S₂SeSn₂Te (space group Cm), ultrathin sheet, 1 layer / rVV10 / density of states within about 0.2 eV of the Fermi level 0.244 states/eV per atom
Ti4O5 (space group I4/m), (100) surface, 13.3 Å film / PBE / density of states within about 0.2 eV of the Fermi level 0.452 states/eV per atom
Ge₂W (space group I4/mmm), (110)-oriented surface, 7.0 Å film / PBE / density of states within about 0.2 eV of the Fermi level 0.632 states/eV per atom
CuO₂Sn (space group P4mm), ultrathin sheet, 3 layers / PBE+D3(BJ) (remark: doubtful) / density of states within about 0.2 eV of the Fermi level 0.383 states/eV per atom
S (space group Pm3̄m), (001)-oriented surface, 20.3 Å film / PBE (remark: doubtful: the cells may differ in a second way, such as a distortion that only some of them made, so their differences needn't come from the stated change) / density of states within about 0.2 eV of the Fermi level 0.479 states/eV per atom
ClLuPSc (space group R3m), (112̄0)-oriented surface, 3.8 Å film / PBEsol / density of states within about 0.2 eV of the Fermi level 0.694 states/eV per atom
Co₂CuPt (space group Pmmm), (110)-oriented surface, 4.2 Å film / PBEsol / density of states within about 0.2 eV of the Fermi level 1.088 states/eV per atom / spin polarisation near the Fermi level -64.57 % / largest spin moment on one atom 1.818 μB
Ti4CoAlN2 (space group P-6m2) / PBEsol / density of states within about 0.2 eV of the Fermi level 0.726 states/eV per atom
GaMgNi₂ (space group Fm3̄m) / r²SCAN+rVV10 / density of states within about 0.2 eV of the Fermi level 0.593 states/eV per atom / mean Fermi velocity 5.399 10⁵ m/s
NbS₂ (space group P6₃/mmc) / LDA+SOC / density of states within about 0.2 eV of the Fermi level 0.851 states/eV per atom
TiSi, (100) film, about 11 Å thick, with Nb for the outermost Ti / PBEsol / density of states within about 0.2 eV of the Fermi level 0.602 states/eV per atom
L12 Pt₃Zn / LDA / density of states within about 0.2 eV of the Fermi level 0.820 states/eV per atom / mean Fermi velocity 4.605 10⁵ m/s
Ir₃Rh (space group I4/mmm) / PBEsol / density of states within about 0.2 eV of the Fermi level 0.996 states/eV per atom / mean Fermi velocity 5.612 10⁵ m/s
GeSi₅W₃ (space group Fmm2) / LDA / density of states within about 0.2 eV of the Fermi level 0.109 states/eV per atom
HfN₂Zr (space group P6̄m2), (112̄0)-oriented surface, 4.7 Å film / vdW-DF-C09 / density of states within about 0.2 eV of the Fermi level 0.629 states/eV per atom
beta′-AuZn, (110)-oriented surface, 11.2 Å film / PBEsol / density of states within about 0.2 eV of the Fermi level 0.263 states/eV per atom
S₂Se₂VZr (space group Pm) / LDA / density of states within about 0.2 eV of the Fermi level 0.538 states/eV per atom / spin polarisation near the Fermi level 65.66 % / largest spin moment on one atom 1.208 μB
CoFe (space group P6̄m2) / PBE (remark: doubtful) / density of states within about 0.2 eV of the Fermi level 1.862 states/eV per atom / mean Fermi velocity 2.383 10⁵ m/s
Au₂Mn (space group I4/mmm), (001)-oriented surface, 17.2 Å film / PBE / density of states within about 0.2 eV of the Fermi level 0.439 states/eV per atom / spin polarisation near the Fermi level -34.63 % / largest spin moment on one atom 3.875 μB
As₂Zr (space group Pnma), (010)-oriented surface, 5.5 Å film / PBEsol / density of states within about 0.2 eV of the Fermi level 0.481 states/eV per atom
Mo₄W (space group C2/m), (100)-oriented surface, 19.4 Å film / PBE / density of states within about 0.2 eV of the Fermi level 0.699 states/eV per atom
Al₅Cu₃Ni₂ (space group Cm) / PW91 / density of states within about 0.2 eV of the Fermi level 0.285 states/eV per atom
NbS₄W (space group Cm) / optB88-vdW / density of states within about 0.2 eV of the Fermi level 0.465 states/eV per atom
MoNiSi (space group F4̄3m) / r²SCAN / density of states within about 0.2 eV of the Fermi level 0.427 states/eV per atom / mean Fermi velocity 1.764 10⁵ m/s / spin polarisation near the Fermi level 37.37 % / largest spin moment on one atom 1.421 μB
Cs₂FN (space group Imm2) / PBEsol / density of states within about 0.2 eV of the Fermi level 1.327 states/eV per atom / mean Fermi velocity 1.839 10⁵ m/s
AgAl (space group R-3m), (10-11) surface, 10.2 Å film / PBE+D3 (remark: doubtful) / density of states within about 0.2 eV of the Fermi level 0.287 states/eV per atom
tetrataenite (FeNi), (110)-oriented surface, 10.5 Å film / LDA / density of states within about 0.2 eV of the Fermi level 1.010 states/eV per atom / largest spin moment on one atom 2.819 μB
CTe₂Ti₂ (space group I4/mmm), ultrathin sheet, 1 layer / LDA / density of states within about 0.2 eV of the Fermi level 0.864 states/eV per atom
CHfN₂Zr₂ (space group Imm2), (010)-oriented surface, 4.6 Å film / PBE / density of states within about 0.2 eV of the Fermi level 0.511 states/eV per atom
InSb, (100) slab, about 12 Å thick, with N for the outermost Sb / rev-vdW-DF2 (remark: doubtful) / density of states within about 0.2 eV of the Fermi level 0.342 states/eV per atom
Al₂CS (space group R3m), (112̄0)-oriented surface, 3.4 Å film / LDA / density of states within about 0.2 eV of the Fermi level 0.518 states/eV per atom
CoNi (space group P-6m2), (11-20) surface, 8.6 Å film / LDA / density of states within about 0.2 eV of the Fermi level 1.474 states/eV per atom / spin polarisation near the Fermi level -71.69 % / largest spin moment on one atom 1.852 μB